First-principles data

At the ωB97M-V without VV10//ωB97X-D3(BJ) level, gaseous BHMe (name: hydrido(methyl)boron) (remark: not checked against measurements) shows a mean electronic polarisability at zero frequency of 5.02 Å3.

According to B2GP-PLYP-D3(BJ)//ωB97X-D3(BJ), gaseous [CuCl]2 (name: copper monochloride dimer) (remark: not checked against measurements) has an adiabatic IP of 8.88 eV, a vertical electron affinity of 0.69 eV, an adiabatic electron affinity including structural rearrangement of the anion of 1.71 eV and a VDE of the anion after isomerisation of 2.30 eV.